Calculated properties

Formula, Space group, Method, Shear elastic modulus [GPa], Young's modulus [GPa]
Lu2YB6, P6/mmm, r²SCAN, 175, 395
Yb3TlH, Pm-3m, r²SCAN, 28.2, 69
EuCo2Ni2B4, P-4, GGA-PBE, 93, 240
CuPt2O4, P42/mmc, r²SCAN, 55, 151
NaAu3, P3m1, r²SCAN, 30, 80
trirutile magnesium tantalate, -, r²SCAN, 102, 259
Li2CaYbBi2, P-3m1, r²SCAN, 29.8, 70
YNi4In, F-43m, GGA-PBE, 53.2, 141
Li4PdN2, Immm, r²SCAN, 28, 71
CsC8P, C2/m, r2SCAN+rVV10, 22, 54
V3FeB2, Pmm2, r²SCAN, 162, 382
SrTa2Nb2O6, P4/mmm, r²SCAN, 124, 314
hexagonal osmium monoboride, -, r²SCAN, 233, 579
SrEuNi4P4, P4/mmm, r²SCAN, 52, 131
GdScSi2, Pmmn, GGA-PBE, 61, 150
Ta3Os, P4/mmm, r²SCAN, 114, 298
RbCuBr3, I4/mcm, r2SCAN+rVV10, 9, 24
CsLiNpS3, Cmcm, r²SCAN, 20.6, 51
WRh, Pmma, r²SCAN, 151, 390
CrMnB8, P2/m, r²SCAN, 271.4, 616
Ni2Te3, P63/mmc, r²SCAN, 20, 52
MnIrGe, Pnma, r²SCAN, 59, 156
LiBeSbO4, Imma, r²SCAN, 99.9, 242
AlB2-type YB2, P6/mmm, r²SCAN, 158, 360